Calculated properties

Within HSE06 + SOC, Al0.3125Ga0.6875Sb/Al0.5Ga0.5Sb on GaSb(001) is found to have a conduction-band edge of Al0.5Ga0.5Sb above that of Al0.3125Ga0.6875Sb of 0.119 eV, a valence-band edge of Al0.3125Ga0.6875Sb above that of Al0.5Ga0.5Sb of 0.082 eV, a calculated bandgap of Al0.3125Ga0.6875Sb of 0.984 eV and a calculated bandgap of Al0.5Ga0.5Sb of 1.184 eV.